Calculated properties

We ran vdW-DF-cx on a (001) slab of Ca3InGa [Cmcm] (film 5.3 angstroms in thickness) (remark: doubtful: it includes the strain energy of another functional's geometry) and found that its surface energy is 0.80 J/m².
We ran PET-OMat-S (machine-learned potential) on the (110) surface of Ca3Pd2Ag [P4/mmm] (7.5 Å film) and found that its surface energy is 0.61 J/m².
We ran r2SCAN+D3(BJ) on a (001) slab of AuAsTe [C2/m] (film 13.1 angstroms in thickness) (remark: doubtful: it includes the strain energy of another functional's geometry) and found that its surface energy is 0.33 J/m².
We ran DFT (r2SCAN) on a (101) slab of Sc5Ru4Pt [P4/mmm] (film 9.4 angstroms in thickness) and found that its surface energy is 2.31 J/m².
We ran hybrid DFT (HSE06) on a (110) slab of La4PdAg3 [P4/mmm] (film 5.3 angstroms in thickness) (remark: doubtful: it includes the strain energy of another functional's geometry) and found that its surface energy is 0.76 J/m².
When a (100) slab of Ca6GaAl [I4/mmm] (film 13.1 angstroms in thickness) is calculated with vdW-DF3-opt1 (remark: doubtful: it includes the strain energy of another functional's geometry), the surface energy is 0.66 J/m².
We ran r2SCAN+D4 on the (10-11) surface of AgCu8 [R-3] (7.6 Å film) and found that its surface energy is 2.12 J/m².
When a (001) slab of TiPd2 [I4/mmm] (film 8.6 angstroms in thickness) is calculated with MACE-MPA-0 (machine-learned potential), the surface energy is 1.41 J/m².
When the (110) surface of antifluorite Rb2O [Fm-3m] (19.0 Å film) is calculated with DFT-PBEsol, the surface energy is 0.27 J/m².
We ran DFT-PBEsol on a (10-10) slab of MgScPd4Ga2 [R-3m] (film 6.4 angstroms in thickness) and found that its surface energy is 1.48 J/m².
We ran SevenNet-l3i5 (machine-learned potential) on the (100) surface of FePdP [P4/nmm] (9.0 Å film) and found that its surface energy is 1.53 J/m².
When a (100) slab of In5N2P2Sb [I-4m2] (film 5.9 angstroms in thickness) is calculated with hybrid DFT (HSE06) (remark: doubtful: it includes the strain energy of another functional's geometry), the surface energy is 0.61 J/m².
We ran DFT-PBEsol on the (110) surface of Zr5RuCo4 [P4/mmm] (6.7 Å film) and found that its surface energy is 1.87 J/m².
When a (100) slab of TaAu5 [C2/m] (film 6.0 angstroms in thickness) is calculated with HISS (remark: doubtful: it includes the strain energy of another functional's geometry), the surface energy is 0.99 J/m².
We ran PET-OMat-S (machine-learned potential) on a (110) slab of CrRh2 [I4/mmm] (film 9.4 angstroms in thickness) and found that its surface energy is 2.59 J/m².
When a (10-10) slab of Hf2Fe3Sn [P63/mmc] (film 8.8 angstroms in thickness) is calculated with DFT (r2SCAN) (remark: doubtful: it includes the strain energy of another functional's geometry), the surface energy is 2.44 J/m².
We ran r2SCAN+D3(BJ)-ATM on a (11-20) slab of Li2BaSrSb2 [P-3m1] (film 4.8 angstroms in thickness) and found that its surface energy is 0.69 J/m².
We ran r2SCAN+rVV10 on a (10-10) slab of Ni3Cu5In4 [P-3m1] (film 7.4 angstroms in thickness) and found that its surface energy is 1.49 J/m².
We ran PET-OMat-S (machine-learned potential) on the (110) surface of MgZrCo2 [Fm-3m] (8.6 Å film) and found that its surface energy is 1.73 J/m².
We ran MACE-MPA-0 (machine-learned potential) on the (11-20) surface of Co5Cu [P-6m2] (7.4 Å film) and found that its surface energy is 2.39 J/m².
When a (101) slab of YMn2Ga4 [I4/mmm] (film 4.0 angstroms in thickness) is calculated with HSEsol (remark: doubtful: it includes the strain energy of another functional's geometry), the surface energy is 1.04 J/m².
We ran DFT (r2SCAN) on a (001) slab of LaNiGe2 [Cmcm] (film 8.4 angstroms in thickness) and found that its surface energy is 1.14 J/m².
We ran DFT-PBEsol on the (010) surface of MgMnBi2S4Cl2 [C2/m] (5.7 Å film) (remark: not the ground state) and found that its surface energy is 0.63 J/m².
When a (0001) slab of RhCu2 [P-3m1] (film 12.5 angstroms in thickness) is calculated with HSE12s (remark: doubtful: it includes the strain energy of another functional's geometry), the surface energy is 1.38 J/m².